Computed values

Ru(10-11) with adsorbed SiHSiH by rev-vdW-DF2 (remark: this method missed its lab check; an adsorbate has partly split) => formation energy relative to SiH4(g) and H2(g) -4.75 eV
cyclo[CCCHCHCH] adsorbed on Mo(110) precovered with 10.7 O per nm², 1.12 nm² cell by RPBE//rev-vdW-DF2 (remark: the same calculation in rev-vdW-DF2 missed its lab check on clean surfaces; the layer has a lower arrangement that the search missed) => formation energy relative to CH4(g) and H2(g) 6.62 eV, E_ads − E_ads(clean surface), positive if weaker 0.91 eV